DD-PBE0 on HSE06 geometries predicts that the complex formed by sulfur incorporated on the nitrogen sublattice and germanium incorporated on the aluminum sublattice in aluminum nitride (charge +1, spin 1/2, about Cs symmetry, nucleus: Al with 4 N at 1.88 to 1.92 Å, 2.67 Å from the atom with the most spin, mean of 2 alike) (remark: this charge is never the stable one) has a quadrupole coupling eQVzz/h of ²⁷Al of -2.74 MHz and a net spin on the atom (in its Voronoi cell) of 0.046 electrons.